compound  system  theory  remark  transition level above valence band of monoclinic HfO2 (+1/0) [eV]
oxygen interstitial near the interface between monoclinic HfO₂(001) and amorphous SiO₂  2.2 Å into the monoclinic HfO2 from interface 1, bonded to 2 Hf + 1 O at charge +2, bonded to 2 Hf + 1 Si at charge -2  HISS  one site in one model; the defect moves or rebonds away from this site; its depth differs with its charge; the same calculation in HSE06 missed its lab check  2.53